Simulation summary

wurtzite BeO in P6_3mc, Au_i diffusion, path: the lowest for long-range travel within one plane, charge +1 by r2SCAN meta-GGA (remark: a rival form or path lies close; not checked against measurements) -> lowest principal value of the migration dipole tensor, P_saddle − ⟨P_ground⟩ with the ground state averaged over its orientations (positive when it dilates the lattice) -6.5 eV, middle eigenvalue of ΔP = P_saddle − ⟨P_ground state⟩, with ⟨ ⟩ the average over orientations (positive for lattice expansion) 2.3 eV, maximum eigenvalue of the elastic dipole difference P_saddle − ⟨P_gs⟩, with ⟨ ⟩ the average over orientations (positive = expansive) 12.6 eV
tetragonal NbAl3 in I4/mmm, zirconium diffusion by exchange with a vacancy, Al-site substitutional–vacancy pair, vacancy also on the Al site by optB86b-vdW on r²SCAN geometries (remark: not checked against measurements) -> E_b(solute–vacancy), with E_b > 0 for attraction 0.16 eV
reaction CpH* → cyclo[CCH2CHCHCH]* + H* on Hf/N-terminated HfN(100) by RPBE//rev-vdW-DF2 -> E_a from the adsorbed reactant 1.48 eV, transition-state level on the energy profile, with the gas-phase reactant as zero 0.85 eV
non-crystalline In–Ga–Zn oxide with [In]:[Ga]:[Zn] = 3:1:1, In atom (bonded to 4 O; to 5 O without the defect; 3.07 Å from the defect) at an O vacancy (charge +2; the missing O was bonded to 4 In; nearest metals In at 2.2 Å, In at 2.5 Å, In at 2.6 Å, In at 2.7 Å and In at 3.1 Å) by r2SCAN meta-GGA (remark: such values missed their lab check, which had only other elements; a learned potential made the glass) -> C_Q(¹¹⁵In) -89 MHz, asymmetry parameter η of the electric field gradient tensor 0.76
aqueous acid–base equilibrium [FeCl3(H2O)3] ⇌ [FeCl3(OH)(H2O)]⁻ + H⁺ + H2O by r²SCAN-D4/SMD//B3LYP-D4 with no outer waters and a literature proton hydration energy (remark: the same calculation in ωB97M-V/SMD missed its lab check; the method's mean absolute error on like measurements is 4.0 log units) -> acid dissociation exponent at 25 °C 2.0
C-type Y2O3, complex of yttrium-site zirconium and hydrogen in an interstitial position, charge 0, C1 symmetry, local vibrational mode: the 2nd highest of 3 by r2SCAN meta-GGA -> fraction of the mode's kinetic energy localized on the defect's H atom 0.97, tilt of the defect H atom's oscillation direction away from ⟨111⟩ 18 degrees
pristine (-111) facet of m-HfO2, Si atom (in CH3Cl2Si; bonded to C and 2 Cl, and to O of the surface) of reacted SiMeCl3 (split into CH3Cl2Si (on Hf and O) and Cl (on Hf)), adsorbed at an areal density of 0.76/nm² by HSE06 ΔSCF on r²SCAN+rVV10 geometries (remark: not checked against measurements; other products may be lower) -> core-level Si 2p3/2 binding-energy shift (relative to Si bonded to C and 3 Cl in gaseous SiMeCl3) -0.86 eV
gas-phase oxidative addition of CH4 at Rh(C2H4)2(acac) to form RhH(C2H4)2(acac)(CH3), acac: acetylacetonate by PW6B95-D3(BJ)//ωB97X-D3(BJ) (remark: the same calculation in ωB97M-V missed its lab check on activation energies) -> Δ‡H at 298 K (singlet PES, referenced to separated reactants) 168.5 kJ/mol
tetragonal TiAlN2 in I4_1/amd, indium in an interstitial position, chemically ordered alloy by PBEsol on r²SCAN geometries (remark: not checked against measurements; it pushes an atom of Ti off its site) -> solution energy of In relative to bulk In 12.45 eV
the reaction ZrBr4* + AlH2* → AlH2Br* + ZrBr3* on Al-terminated D023-ZrAl3(110) by harmonic transition-state theory on rev-vdW-DF2 (remark: this method missed its lab check on barriers) -> log10 of the site-normalized forward rate constant in s⁻¹ at unit coverages, 200 °C 7.8, log10 of the site-normalized forward rate constant in s⁻¹ at unit coverages, 300 °C 8.5, log10 of the site-normalized forward rate constant in s⁻¹ at unit coverages, 400 °C 9.1, log10(k_rev/s⁻¹) at 300 °C, per site at unit coverages 10.6
reaction Sc(Me-amd)3* → Sc(CH3NC(CH3)NCH2)(Me-amd)2* + H* on Sc/Si-terminated ScSi(010) (axes c < a < b), Me-amd: N,N'-dimethylacetamidinate by optB88-vdW//rev-vdW-DF2 (remark: the same calculation in rev-vdW-DF2 missed its lab check) -> E_a from the adsorbed reactant 1.13 eV, transition-state level on the energy profile, with the gas-phase reactant as zero -3.18 eV
zincblende GaAs, complex of arsenic-site silicon and an arsenic vacancy, charge -1, spin 1/2, about C1 symmetry, nucleus: Si with 4 Ga at 2.35 to 2.41 Å, part of the defect, 4.6 Å from the atom with the most spin by HSE06 hybrid DFT (remark: this charge is never the stable one) -> ∫(ρ↑ − ρ↓) dV over the atom's Voronoi cell 0.002 electrons, site-projected net spin of p character (PAW sphere) 0.001 electrons
bixbyite In2O3 in Ia-3, Ga on In's site next to N on O's site, charge 0, spin 1/2, on the In site with 6 O at a mean 2.19 Å, about C1 symmetry, nucleus: O with 3 In at 2.10 to 2.20 Å and 1 Ga at 2.25 Å, 2.69 Å from the atom with the most spin by HSE06 hybrid DFT -> principal component of A(¹⁷O) with the smallest absolute value -11.4 MHz, ¹⁷O A-tensor eigenvalue of intermediate magnitude -12.2 MHz, largest-magnitude principal value of the ¹⁷O hyperfine tensor -49.6 MHz, core correction A_1c to the ¹⁷O Fermi-contact hyperfine coupling 10.3 MHz
the reaction Ru(CH2CHCHCH2)(PhEt)* → Ru(CH2CHCHCH2)* + PhEt* on Ru(10-15) precovered with 5.9 O per nm², 1.69 nm² cell, PhEt: ethylbenzene by harmonic transition-state theory on RPBE//rev-vdW-DF2 (remark: the layer rearranges into a higher form than its reference, and a lower one may exist; the search may have missed a lower arrangement of the layer; a lower path, on which other bonds change too, may exist; only an estimate, as no saddle converged; may be too fast, as any rise to the separated fragments isn't counted) -> log10 of the forward rate constant in s⁻¹ at 200 °C 4.6, log10 of the forward rate constant in s⁻¹ at 300 °C 6.0, log10 of the forward rate constant in s⁻¹ at 400 °C 7.0, log₁₀ of the reaction probability per gas-surface collision at 300 °C, without blocking by the layer -11.5
cubic GaP, gallium-site platinum, charge +1, spin 1, about Cs symmetry, nucleus: P with 1 Pt at 2.32 Å and 3 Ga at 2.37 to 2.41 Å, 2.32 Å from the atom with the most spin, mean of 2 alike by HSE06 hybrid DFT (remark: the ground state is unsure) -> ∫(ρ↑ − ρ↓) dV over the atom's Voronoi cell 0.216 electrons, l = 0 projected spin population in the atom's PAW sphere 0.007 electrons, site-projected net spin of p character (PAW sphere) 0.109 electrons, d-orbital spin population in the atom's PAW sphere 0.006 electrons
non-crystalline In–Ga–Zn oxide with [In]:[Ga]:[Zn] = 1:4:1, O atom (bonded to 2 In and 1 Ga; 2.77 Å from the defect) at interstitial H (charge -1; as H on metal; nearest metals Ga at 1.8 Å, In at 1.9 Å, Ga at 2.2 Å, Ga at 3.2 Å and Ga at 3.3 Å) by r2SCAN meta-GGA (remark: such values missed their lab check; a learned potential made the glass; usually not the lowest form at this charge; includes a lasting rearrangement of the glass) -> C_Q (e²qQ/h) of ¹⁷O 5.47 MHz, asymmetry parameter η of the electric field gradient tensor 0.05